Computed values

Calculations on TaPd6Zn (space group P4/mmm) with PBEsol yield a phonon-limited resistivity at 300 K of 17 μΩ cm.

With r2SCAN, we obtain for Ta3TiV2N6 (space group P-6) a phonon-limited resistivity at 300 K of 26 μΩ cm.

Calculations on La2AgCu3 (space group Pmm2) with r2SCAN yield a phonon-limited resistivity at 300 K of 25 μΩ cm.

With r2SCAN, we obtain for TiNbCu3Al3 (space group P4mm) a phonon-limited resistivity at 300 K of 66 μΩ cm.

With PBEsol, we obtain for MgTiPtZn (space group F-43m) a phonon-limited resistivity at 300 K of 60 μΩ cm.

Calculations on Si4C3Ge (space group P-43m) with r2SCAN (remark: doubtful) yield a phonon-limited resistivity at 300 K of 44 μΩ cm.

With PBEsol, we obtain for Y2Pt3PdZn2 (space group P3m1) a phonon-limited resistivity at 300 K of 15 μΩ cm.

Calculations on LaAuInGa2 (space group Imm2) with r2SCAN yield a phonon-limited resistivity at 300 K of 25 μΩ cm.

With PBEsol, we obtain for TaVN (space group P31m) a phonon-limited resistivity at 300 K of 32 μΩ cm.

Calculations on MgNbCuNi (space group F-43m) with PBEsol yield a phonon-limited resistivity at 300 K of 50 μΩ cm.

With PBEsol, we obtain for Zr2InS4 (space group P2/m) a phonon-limited resistivity at 300 K of 85 μΩ cm.

With r2SCAN, we obtain for AgZrZnSn (space group Pmmm) a phonon-limited resistivity at 300 K of 16 μΩ cm.